At the PBE+D3(BJ) level, an isolated sheet of Bi4TeS5 (remark: doubtful: it includes the strain energy of another functional's geometry) shows an energy of mixing from Bi2Te3 and Bi2S3 as such sheets of 47.65 meV/atom.

At the LDA level, a sheet of Bi2Te2S (remark: doubtful: it includes the strain energy of another functional's geometry) shows an energy of mixing from Bi2Te3 and Bi2S3 as such sheets of 31.60 meV/atom.